Calculated properties

Ca-Pd-Ag compound Ca₂Pd₃Ag [No. 166], Ag_Pd×, 24-atom cell, from the pure elements; hybrid DFT (HSE06) (remark: doubtful: it includes the strain energy of another functional's geometry); E_f: 0.8 eV